According to OFR2, SeTe₂Zn₃ (P3m1) has an enthalpy of formation of -0.56 eV per atom.
At the r2SCAN meta-GGA level, ordered Mg₀.₇₅Zn₀.₂₅Se (R-3m) shows an enthalpy of formation of -1.22 eV per atom.
At the SCAN level, sylvanite (AgAuTe₄) (remark: doubtful: it includes the strain energy of another functional's geometry) shows an enthalpy of formation of -0.12 eV per atom.
According to LAK, Cs₂I₄Mg (I4/mmm) has an enthalpy of formation of -1.65 eV per atom.
According to GGA-PBEsol, TiTe (Pnma) has an enthalpy of formation of -0.74 eV per atom.
At the r2SCAN+D3(BJ) level, GeO₈Si₂Ti (Immm) shows an enthalpy of formation of -2.70 eV per atom.
At the r2SCAN meta-GGA level, ordered W₀.₅Mo₀.₅Si₀.₅Ge₁.₅ (Cm) shows an enthalpy of formation of -0.07 eV per atom.
At the HSE06 hybrid DFT level, Cd3HgZn2Te6 (Cm) shows an enthalpy of formation of -0.54 eV per atom.
At the SCAN level, ordered PbGe₁.₅Si₁.₅ (Amm2) shows an enthalpy of formation of 0.28 eV per atom.
According to DFT-LDA, ordered Cd₀.₃₇₅Zn₀.₆₂₅S₀.₆₂₅Se₀.₃₇₅ (P3m1) has an enthalpy of formation of -0.71 eV per atom.
At the r2SCAN+D3(BJ) level, ordered In₀.₂₅Ga₀.₇₅Sb₀.₅As₀.₅ (R3m) shows an enthalpy of formation of -0.28 eV per atom.
At the MS0 level, O₄ScV (Cmcm) shows an enthalpy of formation of -3.08 eV per atom.
At the MACE-MPA-0 (machine-learned potential) level, In₂S₂Se₂Zn (P1) shows an enthalpy of formation of -0.62 eV per atom.
At the r2SCAN meta-GGA level, CaLuS₂ (P4/mmm) shows an enthalpy of formation of -2.24 eV per atom.
According to r2SCAN meta-GGA, GeMoP₃Ta₃ (Amm2) has an enthalpy of formation of -0.72 eV per atom.
According to HSE06 hybrid DFT, CaGaRh (P4/nmm) has an enthalpy of formation of -0.82 eV per atom.
According to GGA-PBEsol, F₆PbPd (R-3m) has an enthalpy of formation of -1.73 eV per atom.
According to HSE06 hybrid DFT, TaV3N4 (Cmm2) (remark: doubtful: it includes the strain energy of another functional's geometry) has an enthalpy of formation of -1.28 eV per atom.
According to AM05, NbPt₄V₃ (I4/mmm) (remark: doubtful: it includes the strain energy of another functional's geometry) has an enthalpy of formation of -0.57 eV per atom.
According to GGA-PBEsol, BaCO₃ (Imm2) has an enthalpy of formation of -2.30 eV per atom. As measured, BaCO3 (witherite, Pnma) has a formation enthalpy of -1219 kJ/mol (298 K).
At the revTPSS level, ordered Ca₂Ta₀.₅Nb₀.₅N₃ (C2) (remark: doubtful: it includes the strain energy of another functional's geometry) shows an enthalpy of formation of -1.21 eV per atom.
At the PET-MAD-S 1.6 (machine-learned potential) level, AgTl2GaF6 (P-3m1) shows an enthalpy of formation of -2.20 eV per atom.
At the HSE06 hybrid DFT level, BiGa₂InP₂ (Cm) (remark: doubtful: it includes the strain energy of another functional's geometry) shows an enthalpy of formation of -0.25 eV per atom.
According to optPBE-vdW, Al₃Ga₂N₃P₂ (R3m) has an enthalpy of formation of -0.66 eV per atom.